Simulation summary

formula	symmetry	method	direct absorption onset at α = 1 μm⁻¹ [eV]	theoretical onset–gap separation (E_onset − E_gap) [eV]	direct absorption onset at α = 10 μm⁻¹ [eV]	α_direct at λ = 589 nm [per μm]	ideal solar cell efficiency for a 0.5 μm thick absorber with direct absorption only [%]
AgSnO(PO4)	C2/c, No. 15	r2SCAN shifted to the HSE06 gap	4.13	0.93	6.27	0.00	0.5
C15H11ClN2O3	P-1	r2SCAN+rVV10 shifted to the HSE06 gap	4.30	0.01	4.37	0.00	0.0
Zn3Co3(AsO4)4	P2_1/c, No. 14	r2SCAN+U shifted to the HSE06 gap	4.30	0.59	5.20	0.00	0.0
C6H18F4GeP2	P21/c	r2SCAN+rVV10 shifted to the HSE06 gap	6.98	0.13	7.09	0.00	0.0
rubidium thallium copper iodide RbTlCu2I4	I222, No. 23	r2SCAN shifted to the HSE06 gap+SOC	3.28	0.15	3.64	0.00	2.3
Na3In3GeO8	R-3m, No. 166	r2SCAN shifted to the HSE06 gap	4.36	0.61	4.85	0.00	0.0
calcium manganese oxide Ca3MnO4	Pmmm, No. 47	r2SCAN+U shifted to the HSE06 gap	5.05	0.68	5.76	0.00	0.0
Rb2TlYCl6	P21/c	r2SCAN+rVV10 shifted to the HSE06 gap	5.38	0.10	5.51	0.00	0.0
C4H6N6O3	C2/c, No. 15	r2SCAN+rVV10 shifted to the HSE06 gap	3.46	0.02	3.50	0.00	1.4
C2H6N8O3Pb	P2_1/c, No. 14	r2SCAN+rVV10 shifted to the HSE06 gap	5.36	0.10	5.57	0.00	0.0
Na2UF6	P321	r2SCAN+U shifted to the HSE06 gap	3.74	0.25	6.91	0.00	0.3
bismuth vanadium oxide BiVO4	Cmcm, No. 63	r2SCAN shifted to the HSE06 gap	3.51	0.30	3.82	0.00	1.2